DFT results

Calculations on tetragonal ordered In₀.₅Al₀.₅Sb (P4̄m2) ((001) plane strained biaxially by +1%) with r2SCAN yield a calculated band gap of 0.9 eV.

With HSE06+D3(BJ), we obtain for trigonal HfTiSe₃Te (P3m1) a formation energy of -1.2 eV/atom.

With PBEsol, we obtain for pyrite-type platinum pernitride (uniaxial strain ε = -0.75% along [001]) a static dielectric constant of 19.

With r2SCAN, we obtain for Zr2N2Se (P63/mmc) (+0.5% biaxial strain in the (0001) plane) (remark: without LO-TO splitting) a highest zone-center phonon frequency of 651 cm-1.